First-principles data

Compound & Space group & Method & Calculated energy gap [eV] \\
\hline
ordered Cd0.25Zn0.75Ni9O10 & P-1 & HSE06 & 3.94 \\